Computed values

Ti5HfC5 (C2/m) | r2SCAN | shear modulus: 163 GPa | Young's modulus: 393 GPa | Poisson ratio: 0.20 | density: 6.24 g/cm³ | hydrostatic bulk modulus: 220 GPa | universal anisotropy index: 0.05
Cr5RbS8 (C2/m) | r2SCAN | shear modulus: 39.1 GPa | Young's modulus: 97.2 GPa | Poisson ratio: 0.24 | density: 3.76 g/cm³ | hydrostatic bulk modulus: 61.4 GPa | universal anisotropy index: 0.49
Pd2Ni2Ti3As4 (Pm) | r2SCAN | shear modulus: 59.1 GPa | Young's modulus: 156 GPa | Poisson ratio: 0.32 | density: 7.46 g/cm³ | hydrostatic bulk modulus: 143 GPa | universal anisotropy index: 0.20
Nb2ScMgN4 (P2/m) | r2SCAN | shear modulus: 156 GPa | Young's modulus: 387 GPa | Poisson ratio: 0.24 | density: 6.06 g/cm³ | hydrostatic bulk modulus: 250 GPa | universal anisotropy index: 0.20
Co5MnTi2B2 (P4/mbm) | r2SCAN | shear modulus: 137 GPa | Young's modulus: 338 GPa | Poisson ratio: 0.23 | density: 7.39 g/cm³ | hydrostatic bulk modulus: 210 GPa | universal anisotropy index: 0.37
PtSbSe (Pmn2_1) | r2SCAN | shear modulus: 31.5 GPa | Young's modulus: 86.1 GPa | Poisson ratio: 0.37 | density: 9.69 g/cm³ | hydrostatic bulk modulus: 107 GPa | universal anisotropy index: 0.30
Co3FeMo2 (P6_3/mmc) | r2SCAN | shear modulus: 97.6 GPa | Young's modulus: 255 GPa | Poisson ratio: 0.31 | density: 9.45 g/cm³ | hydrostatic bulk modulus: 222 GPa | universal anisotropy index: 0.10
Rh6LaSb4 (P-6m2) | r2SCAN | shear modulus: 50.4 GPa | Young's modulus: 137 GPa | Poisson ratio: 0.36 | density: 10.2 g/cm³ | hydrostatic bulk modulus: 163 GPa | universal anisotropy index: 0.01
Zr4AuS8 (F-43m) | r2SCAN | shear modulus: 24.8 GPa | Young's modulus: 66.0 GPa | Poisson ratio: 0.33 | density: 4.57 g/cm³ | hydrostatic bulk modulus: 65.8 GPa | universal anisotropy index: 0.55
alpha-quartz beryllium fluoride (P3_121) | r2SCAN | shear modulus: 25.4 GPa | Young's modulus: 56.5 GPa | Poisson ratio: 0.11 | density: 2.40 g/cm³ | hydrostatic bulk modulus: 24.0 GPa | universal anisotropy index: 0.83; vs experiment: BeF2 (amorphous): Poisson's ratio 0.147 (298 K), bulk modulus 19 GPa (adiabatic); BeF2 (amorphous, vitreous): density 2 g/cm³
Ga3Co2Eu (Cmcm) | r2SCAN | shear modulus: 51.3 GPa | Young's modulus: 130 GPa | Poisson ratio: 0.27 | density: 7.94 g/cm³ | hydrostatic bulk modulus: 92.2 GPa | universal anisotropy index: 0.34
Zn4Ag4Ba3 (Immm) | r2SCAN | shear modulus: 8.9 GPa | Young's modulus: 24.7 GPa | Poisson ratio: 0.40 | density: 6.30 g/cm³ | hydrostatic bulk modulus: 38.3 GPa | universal anisotropy index: 0.77
Ga6RhCa (P4/mmm) | r2SCAN | shear modulus: 30.9 GPa | Young's modulus: 82.1 GPa | Poisson ratio: 0.33 | density: 6.31 g/cm³ | hydrostatic bulk modulus: 80.3 GPa | universal anisotropy index: 0.23
UMg2Tl3Te6 (C2/m) | r2SCAN+rVV10 | shear modulus: 17.4 GPa | Young's modulus: 44.8 GPa | Poisson ratio: 0.29 | density: 7.17 g/cm³ | hydrostatic bulk modulus: 35.5 GPa | universal anisotropy index: 1.1
Bi4Pd3CaBa2 (P-4m2) | r2SCAN+rVV10 | shear modulus: 20.3 GPa | Young's modulus: 54.6 GPa | Poisson ratio: 0.34 | density: 8.65 g/cm³ | hydrostatic bulk modulus: 58.3 GPa | universal anisotropy index: 0.20
Ir3Fe (Cmmm) | r2SCAN | shear modulus: 171 GPa | Young's modulus: 434 GPa | Poisson ratio: 0.27 | density: 19 g/cm³ | hydrostatic bulk modulus: 313 GPa | universal anisotropy index: 0.57; vs experiment: Ir3Fe (chengdeite, Pm-3m): density 19.3 g/cm³ (X-ray density)
BaSr5Ca2 (Pbam) | r2SCAN | shear modulus: 5.6 GPa | Young's modulus: 14.5 GPa | Poisson ratio: 0.30 | density: 2.51 g/cm³ | hydrostatic bulk modulus: 12.1 GPa | universal anisotropy index: 3.6
MnNa2GeF6 (R3) | r2SCAN+U | shear modulus: 14.3 GPa | Young's modulus: 39.3 GPa | Poisson ratio: 0.37 | density: 3.51 g/cm³ | hydrostatic bulk modulus: 47.1 GPa | universal anisotropy index: 1.5
In4CaSe7 (Pmn2_1) | r2SCAN+rVV10 | shear modulus: 10.2 GPa | Young's modulus: 26.0 GPa | Poisson ratio: 0.27 | density: 4.72 g/cm³ | hydrostatic bulk modulus: 18.6 GPa | universal anisotropy index: 1.0
Al3MgSc5 (P6_3/mcm) | r2SCAN | shear modulus: 52.9 GPa | Young's modulus: 127 GPa | Poisson ratio: 0.20 | density: 2.91 g/cm³ | hydrostatic bulk modulus: 70.8 GPa | universal anisotropy index: 0.10
CrAlIn2S6 (C2/c) | r2SCAN | shear modulus: 32.6 GPa | Young's modulus: 85.2 GPa | Poisson ratio: 0.31 | density: 3.98 g/cm³ | hydrostatic bulk modulus: 73.1 GPa | universal anisotropy index: 1.1
SnPtMg4 (C2/c) | r2SCAN | shear modulus: 14.9 GPa | Young's modulus: 39.7 GPa | Poisson ratio: 0.33 | density: 5.20 g/cm³ | hydrostatic bulk modulus: 32.7 GPa | universal anisotropy index: 4.5
Sn2GaCa2 (C2/m) | r2SCAN | shear modulus: 16.4 GPa | Young's modulus: 43.8 GPa | Poisson ratio: 0.33 | density: 4.76 g/cm³ | hydrostatic bulk modulus: 43.7 GPa | universal anisotropy index: 3.6
GaTi3C (P4/mbm) | r2SCAN | shear modulus: 99.8 GPa | Young's modulus: 249 GPa | Poisson ratio: 0.25 | density: 5.26 g/cm³ | hydrostatic bulk modulus: 165 GPa | universal anisotropy index: 0.17